{"compound": "Ta₂AlB₆", "space_group": "R-3m", "method": "revPBE", "remark": "doubtful: it includes the strain energy of another functional's geometry", "alloy formation enthalpy from the P6/mmm parent compounds AlB₂ and TaB₂ [meV/atom]": -5.477}